We ran HSE06 + SOC on the interface of InₓGa₁₋ₓAs (x = 0.3125) with In₀.₅₆₂₅Al₀.₀₆₂₅Ga₀.₃₇₅As on InP(001) and found that its conduction band offset (In₀.₅₆₂₅Al₀.₀₆₂₅Ga₀.₃₇₅As relative to In₀.₃₁₂₅Ga₀.₆₈₇₅As) is 0.00950 eV, its valence band offset (In₀.₃₁₂₅Ga₀.₆₈₇₅As relative to In₀.₅₆₂₅Al₀.₀₆₂₅Ga₀.₃₇₅As) is 0.0929 eV, its calculated band gap Eg of In₀.₃₁₂₅Ga₀.₆₈₇₅As is 0.589 eV and its calculated band gap Eg of In₀.₅₆₂₅Al₀.₀₆₂₅Ga₀.₃₇₅As is 0.691 eV.
When the interface of AlₓGa₁₋ₓN (x = 0.125) with AlₓGa₁₋ₓN (x = 0.9375) on GaN(0001) is calculated with HSE06 + SOC, the conduction band offset (Al₀.₉₃₇₅Ga₀.₀₆₂₅N relative to Al₀.₁₂₅Ga₀.₈₇₅N) is 1.09 eV, the calculated band gap Eg of Al₀.₁₂₅Ga₀.₈₇₅N is 3.47 eV and the calculated band gap Eg of Al₀.₉₃₇₅Ga₀.₀₆₂₅N is 4.93 eV.
When Si0.5Ge0.46875Sn0.03125/Si0.25Ge0.75 on Si0.25Ge0.75(110) is calculated with HSE06 + SOC, the conduction band offset (Si₀.₂₅Ge₀.₇₅ relative to Si₀.₅Ge₀.₄₆₈₇₅Sn₀.₀₃₁₂₅) is 0.140 eV, the valence band offset (Si₀.₅Ge₀.₄₆₈₇₅Sn₀.₀₃₁₂₅ relative to Si₀.₂₅Ge₀.₇₅) is -0.140 eV, the calculated band gap Eg of Si₀.₅Ge₀.₄₆₈₇₅Sn₀.₀₃₁₂₅ is 0.943 eV and the calculated band gap Eg of Si₀.₂₅Ge₀.₇₅ is 0.943 eV.
We ran HSE06 + SOC on the interface of InₓGa₁₋ₓAs (x = 0.375) with In₀.₄₃₇₅Al₀.₅₆₂₅As₀.₁₈₇₅P₀.₈₁₂₅ on GaAs(001) and found that its conduction band offset (In₀.₄₃₇₅Al₀.₅₆₂₅As₀.₁₈₇₅P₀.₈₁₂₅ relative to In₀.₃₇₅Ga₀.₆₂₅As) is 0.480 eV, its valence band offset (In₀.₃₇₅Ga₀.₆₂₅As relative to In₀.₄₃₇₅Al₀.₅₆₂₅As₀.₁₈₇₅P₀.₈₁₂₅) is 0.804 eV, its calculated band gap Eg of In₀.₃₇₅Ga₀.₆₂₅As is 0.823 eV and its calculated band gap Eg of In₀.₄₃₇₅Al₀.₅₆₂₅As₀.₁₈₇₅P₀.₈₁₂₅ is 2.11 eV.
We ran HSE06 + SOC on the interface of In₀.₃₇₅Al₀.₁₈₇₅Ga₀.₄₃₇₅As with InAs₁₋ₓPₓ (x = 0.75) on InP(001) and found that its conduction band offset (InAs₀.₂₅P₀.₇₅ relative to In₀.₃₇₅Al₀.₁₈₇₅Ga₀.₄₃₇₅As) is -0.0508 eV, its valence band offset (In₀.₃₇₅Al₀.₁₈₇₅Ga₀.₄₃₇₅As relative to InAs₀.₂₅P₀.₇₅) is 0.218 eV, its calculated band gap Eg of In₀.₃₇₅Al₀.₁₈₇₅Ga₀.₄₃₇₅As is 0.926 eV and its calculated band gap Eg of InAs₀.₂₅P₀.₇₅ is 1.09 eV.
When the interface of Ge with CdS on ZnSe₀.₇₅Te₀.₂₅(110) is calculated with HSE06 + SOC (remark: this method failed a lab check: barrier for electrons), the conduction band offset (CdS relative to Ge) is -0.177 eV. In the lab, the interface of Ge with CdS shows a conduction band offset of 0 eV (in size, amorphous Ge on cleaved CdS, photoemission).
When the interface of CdₓMg₁₋ₓS (x = 0.3125) with In₀.₁₈₇₅Al₀.₂₅Ga₀.₅₆₂₅As on Ge(110) is calculated with HSE06 + SOC (remark: this method failed a lab check: barrier for electrons), the conduction band offset (In₀.₁₈₇₅Al₀.₂₅Ga₀.₅₆₂₅As relative to Cd₀.₃₁₂₅Mg₀.₆₈₇₅S) is 0.0375 eV.
We ran a dielectric-dependent hybrid + SOC on the interface of CaₓPb₁₋ₓHfO₃ (x = 0.5) with La₀.₅Bi₀.₅Lu₀.₅Y₀.₅O₃ on BaSnO₃(001) (remark: this method failed a lab check: barrier for electrons) and found that its conduction band offset (La₀.₅Bi₀.₅Lu₀.₅Y₀.₅O₃ relative to Ca₀.₅Pb₀.₅HfO₃) is -0.452 eV.
We ran HSE06 + SOC on the interface of In₀.₁₂₅Al₀.₂₅Ga₀.₆₂₅Sb with In₀.₆₈₇₅Al₀.₃₁₂₅As₀.₆₂₅Sb₀.₃₇₅ on AlAs₀.₀₆₂₅Sb₀.₉₃₇₅(001) and found that its conduction band offset (In₀.₆₈₇₅Al₀.₃₁₂₅As₀.₆₂₅Sb₀.₃₇₅ relative to In₀.₁₂₅Al₀.₂₅Ga₀.₆₂₅Sb) is -0.545 eV, its valence band offset (In₀.₁₂₅Al₀.₂₅Ga₀.₆₂₅Sb relative to In₀.₆₈₇₅Al₀.₃₁₂₅As₀.₆₂₅Sb₀.₃₇₅) is 0.350 eV, its calculated band gap Eg of In₀.₁₂₅Al₀.₂₅Ga₀.₆₂₅Sb is 0.804 eV and its calculated band gap Eg of In₀.₆₈₇₅Al₀.₃₁₂₅As₀.₆₂₅Sb₀.₃₇₅ is 0.609 eV.
We ran a dielectric-dependent hybrid + SOC on the interface of β-Al₀.₂₅In₀.₂₅Ga₁.₅O₃ with β-Al₀.₇₅In₀.₅Ga₀.₇₅O₃ on β-Al₀.₂₅In₀.₂₅Ga₁.₅O₃(2̄01) and found that its conduction band offset (β-Al₀.₇₅In₀.₅Ga₀.₇₅O₃ relative to β-Al₀.₂₅In₀.₂₅Ga₁.₅O₃) is 0.154 eV, its calculated band gap Eg of β-Al₀.₂₅In₀.₂₅Ga₁.₅O₃ is 4.95 eV and its calculated band gap Eg of β-Al₀.₇₅In₀.₅Ga₀.₇₅O₃ is 4.97 eV.
We ran HSE06 + SOC on the interface of AlₓGa₁₋ₓAs (x = 0.1875) with GaAs on GaAs(110) and found that its conduction band offset (GaAs relative to Al₀.₁₈₇₅Ga₀.₈₁₂₅As) is -0.125 eV, its valence band offset (Al₀.₁₈₇₅Ga₀.₈₁₂₅As relative to GaAs) is -0.105 eV, its calculated band gap Eg of Al₀.₁₈₇₅Ga₀.₈₁₂₅As is 1.53 eV and its calculated band gap Eg of GaAs is 1.30 eV.
We ran HSE06 + SOC on the interface of AlₓGa₁₋ₓAs (x = 0.1875) with Al₀.₅₆₂₅Ga₀.₄₃₇₅As₀.₈₁₂₅Sb₀.₁₈₇₅ on GaAs(001) and found that its conduction band offset (Al₀.₅₆₂₅Ga₀.₄₃₇₅As₀.₈₁₂₅Sb₀.₁₈₇₅ relative to Al₀.₁₈₇₅Ga₀.₈₁₂₅As) is 0.129 eV, its valence band offset (Al₀.₁₈₇₅Ga₀.₈₁₂₅As relative to Al₀.₅₆₂₅Ga₀.₄₃₇₅As₀.₈₁₂₅Sb₀.₁₈₇₅) is -0.102 eV, its calculated band gap Eg of Al₀.₁₈₇₅Ga₀.₈₁₂₅As is 1.53 eV and its calculated band gap Eg of Al₀.₅₆₂₅Ga₀.₄₃₇₅As₀.₈₁₂₅Sb₀.₁₈₇₅ is 1.56 eV.